Simulation summary

At the r²SCAN level, monoclinic La$_3$Pt$_4$In$_7$ (space group C2/m, no. 12) shows a bulk modulus of 93 GPa.